{"compound": "ordered InP0.4Sb0.6", "space_group": "Cm", "system": "neutral vacancy on the phosphorus sublattice (VP) (site 1 of 2), 40-atom cell, from the pure elements", "method": "DFT (PBEsol)", "remark": "doubtful", "E_form [eV]": 1.59}
{"compound": "BaIrSbO6", "space_group": "P312", "system": "neutral vacancy on the oxygen sublattice (VO), 27-atom cell, from the pure elements", "method": "r2SCAN+D3(BJ)-ATM", "remark": "doubtful: it includes the strain energy of another functional's geometry", "E_form [eV]": 3.30}
{"compound": "SrCu2SnSb2", "space_group": "P-3m1", "system": "neutral Sn-on-Sr antisite, 24-atom cell, from the pure elements", "method": "DFT (PBEsol)", "E_form [eV]": 2.57}
{"compound": "ordered Ga0.125Al0.875P", "space_group": "P3m1", "system": "neutral vacancy on the phosphorus sublattice (VP) (site 2 of 8), 48-atom cell, from the pure elements", "method": "r2SCAN+D3(BJ)-ATM", "E_form [eV]": 4.63}
{"compound": "Zr2PdSb3", "space_group": "P-4m2", "system": "neutral Zr-on-Sb antisite (5-fold site), 24-atom cell, from the pure elements", "method": "HSE06 hybrid DFT", "remark": "doubtful: it includes the strain energy of another functional's geometry", "E_form [eV]": 2.42}
{"compound": "Cu5Ge", "space_group": "R32", "system": "neutral Cu vacancy (next to 9 Cu and 3 Ge), 24-atom cell, Cu-rich", "method": "SG4", "remark": "doubtful: it includes the strain energy of another functional's geometry", "E_form [eV]": 0.83}
{"compound": "CaAuAl", "space_group": "Pnma", "system": "neutral calcium on the gold site (CaAu), 24-atom cell, from the pure elements", "method": "DFT (PBEsol)", "E_form [eV]": 3.43}
{"compound": "Ca5Mg", "space_group": "P-6m2", "system": "neutral magnesium on the calcium site (MgCa) (site 2 of 3), 24-atom cell, Mg-rich", "method": "r2SCAN meta-GGA", "E_form [eV]": -0.09}
{"compound": "La2RuPd", "space_group": "Fm-3m", "system": "neutral Pd-on-La antisite, 32-atom cell, from the pure elements", "method": "HSE06 hybrid DFT", "remark": "doubtful: it includes the strain energy of another functional's geometry", "E_form [eV]": 1.68}
{"compound": "Mg4Pt2GaSi", "space_group": "P-6m2", "system": "neutral Ga-on-Mg antisite (next to 3 Ga, 4 Mg and 4 Pt), 32-atom cell, from the pure elements", "method": "MACE-MPA-0 (machine-learned potential)", "E_form [eV]": 0.40}
{"compound": "BaLaF5", "space_group": "C2/c", "system": "neutral lanthanum on the barium site (LaBa), 28-atom cell, from the pure elements", "method": "SevenNet-l3i5 (machine-learned potential)", "E_form [eV]": 0.46}
{"compound": "ZrTiN", "space_group": "C2/m", "system": "neutral interstitial nitrogen (N_i), 36-atom cell, from the pure elements", "method": "DFT (PBEsol)", "E_form [eV]": -3.98}
{"compound": "Ga2AlAs2Sb", "space_group": "Pm", "system": "neutral antimony on the arsenic site (SbAs) (site 3 of 4), 24-atom cell, from the pure elements", "method": "DFT (PBEsol)", "E_form [eV]": 0.50}
{"compound": "MgZn7S7Te", "space_group": "P1", "system": "neutral vacancy on the sulfur sublattice (VS) (site 5 of 7), 32-atom cell, from the pure elements", "method": "MACE-MPA-0 (machine-learned potential)", "E_form [eV]": 3.24}
{"compound": "Rb2ZrBr6", "space_group": "I4/m", "system": "neutral argon in an interstitial position (Ar_i), 36-atom cell, from the pure elements", "method": "DFT (PBEsol)", "E_form [eV]": 0.90}
{"compound": "Mg2Sc3Hf", "space_group": "P4/mmm", "system": "neutral Hf vacancy, 24-atom cell, from the pure elements", "method": "DFT (PBEsol)", "E_form [eV]": 2.67}